Calculated properties

1. gallium zinc oxide (amorphous, 1 Ga per 1 Zn), Ga atom (bonded to 4 O; 3.97 Å from the defect) at interstitial H (charge +1; as a hydroxyl; nearest metals Ga at 2.4 Å, Zn at 2.6 Å, Zn at 2.6 Å, Ga at 2.6 Å and Zn at 2.7 Å): r²SCAN (remark: such values missed their lab check; a learned potential made the glass) NQCC C_Q for Ga-71 -6.0 MHz, asymmetry ηQ of the quadrupole coupling tensor 0.78
2. indium gallium oxide (amorphous, 2 In per 1 Ga), Ga atom (with a share of the trapped electrons; neighbours O at 1.91, 2.01, 2.09 and 2.29 Å; nearest metal Ga at 2.92 Å; 1.55 Å from the defect) at an O vacancy (charge 0; the missing O was bonded to 2 In and 2 Ga; nearest metals Ga at 1.6 Å, In at 2.1 Å, Ga at 2.2 Å, In at 2.4 Å and Ga at 3.4 Å): HSE06 on r2SCAN geometries (remark: such values missed their lab check; a learned potential made the glass; the structure isn't a minimum in HSE06) NQCC C_Q for Ga-71 21.2 MHz, asymmetry ηQ of the quadrupole coupling tensor 0.73
3. amorphous Ga2O3, Ga atom (bonded to 5 O at 1.89 to 1.99 Å), defect-free, quenched sample 7: HSE06 on r2SCAN geometries (remark: such values missed their lab check; a learned potential made the glass) NQCC C_Q for Ga-71 20.5 MHz
4. amorphous In-Ga-Zn oxide (In:Ga:Zn = 2:3:1), Ga atom (neighbours O at 1.93, 2.01, 2.05, 2.09 and 2.28 Å; H at 1.54 Å; nearest metal Ga at 3.02 Å; 1.54 Å from the defect) at interstitial H (charge -1; as H on metal; nearest metals Ga at 1.5 Å, Ga at 2.5 Å, Ga at 2.7 Å, In at 2.9 Å and In at 3.2 Å): r²SCAN (remark: such values missed their lab check; a learned potential made the glass; usually not the lowest form at this charge) NQCC C_Q for Ga-71 -34.1 MHz, asymmetry ηQ of the quadrupole coupling tensor 0.73
5. gallium zinc oxide (amorphous, 5 Ga per 1 Zn), Ga atom (bonded to 5 O; 2.95 Å from the defect) at interstitial H (charge -1; as a hydroxyl; nearest metals Ga at 2.5 Å, Zn at 2.6 Å, Ga at 2.7 Å, Zn at 2.8 Å and Ga at 3.0 Å): LAK on r2SCAN geometries (remark: such values missed their lab check; a learned potential made the glass; metals trap two of the electrons) NQCC C_Q for Ga-71 -22.5 MHz
6. gallium zinc oxide (amorphous, 2 Ga per 1 Zn), Ga atom (with a share of the trapped electrons; neighbours O at 1.88, 1.93 and 1.98 Å; H at 2.05 Å; nearest metal Ga at 2.42 Å; 1.47 Å from the defect) at an O vacancy holding one H (charge -1; as H on metal; the missing O was bonded to 3 Ga; nearest metals Ga at 1.5 Å, Ga at 1.7 Å, Ga at 2.1 Å, Zn at 3.6 Å and Ga at 3.6 Å): r²SCAN (remark: such values missed their lab check; a learned potential made the glass; metals trap two of the electrons) NQCC C_Q for Ga-71 -24.2 MHz, asymmetry ηQ of the quadrupole coupling tensor 0.54
7. gallium zinc oxide (amorphous, 1 Ga per 5 Zn), Ga atom (bonded to 4 O; 3.84 Å from the defect) at an O vacancy holding two H (charge 0; as two H on metals; the missing O was bonded to 1 Ga and 3 Zn; nearest metals Ga at 1.8 Å, Zn at 2.0 Å, Zn at 2.7 Å, Zn at 2.8 Å and Zn at 3.1 Å): r²SCAN (remark: such values missed their lab check; a learned potential made the glass) NQCC C_Q for Ga-71 16.7 MHz, asymmetry ηQ of the quadrupole coupling tensor 0.20
8. InGaZnO4 in the amorphous state, Ga atom (bonded to 3 O and 1 H; to 4 O without the defect; 1.44 Å from the defect) at an O vacancy with one H 2.4 Å away (charge -1; as H on metal; the missing O was bonded to 3 In and 1 Ga; the metals nearest to the vacant site are Ga at 1.4 Å, In at 1.9 Å, In at 2.1 Å, In at 2.5 Å and Ga at 3.4 Å): r²SCAN (remark: such values missed their lab check; a learned potential made the glass; it may ionize in a larger cell; metals trap two of the electrons, and in HSE06 such forms are almost never as stable as charge +1) NQCC C_Q for Ga-71 8.4 MHz, asymmetry ηQ of the quadrupole coupling tensor 0.85
9. a-InGaZnO (In:Ga:Zn = 3:1:2), Ga atom (bonded to 4 O; 3.94 Å from the defect) at interstitial H (charge -1; as a hydroxyl; nearest metals Ga at 2.4 Å, Ga at 2.5 Å, In at 2.6 Å, In at 2.7 Å and Zn at 3.2 Å): r²SCAN (remark: such values missed their lab check; a learned potential made the glass; it may ionize in a larger cell; metals trap two of the electrons, and in HSE06 such forms are almost never as stable as charge +1) NQCC C_Q for Ga-71 -15.7 MHz, asymmetry ηQ of the quadrupole coupling tensor 0.52
10. a-InGaZnO (In:Ga:Zn = 1:4:1), Ga atom (bonded to 4 O at 1.80 to 1.86 Å), defect-free, melt-quenched sample 6: r²SCAN (remark: such values missed their lab check; a learned potential made the glass) NQCC C_Q for Ga-71 -17.7 MHz, asymmetry ηQ of the quadrupole coupling tensor 0.12
11. a-InGaZnO (In:Ga:Zn = 1:1:2), Ga atom (bonded to 4 O; 3.83 Å from the defect) at an O vacancy (charge 0; the missing O was bonded to 1 In and 2 Zn; nearest metals Zn at 1.6 Å, Zn at 1.6 Å, In at 2.1 Å, Zn at 2.8 Å and In at 3.0 Å): r²SCAN (remark: such values missed their lab check; a learned potential made the glass) NQCC C_Q for Ga-71 -18.8 MHz, asymmetry ηQ of the quadrupole coupling tensor 0.82
12. amorphous Ga-Zn oxide (Ga:Zn = 1:2), Ga atom (bonded to 4 O; 2.52 Å from the defect) at interstitial H (charge -1; as a hydroxyl; nearest metals Zn at 2.4 Å, Zn at 2.4 Å, Ga at 2.5 Å, Zn at 2.9 Å and Zn at 3.1 Å): LAK on r2SCAN geometries (remark: such values missed their lab check; a learned potential made the glass; metals trap two of the electrons, and in HSE06 such forms are almost never as stable as charge +1; includes a lasting rearrangement of the glass) NQCC C_Q for Ga-71 -10.9 MHz